First-principles data

## Au4CuGaAs [P4/mmm, no. 123]
r²SCAN results
density of states within about 0.2 eV of the Fermi level: 0.332 states/eV per atom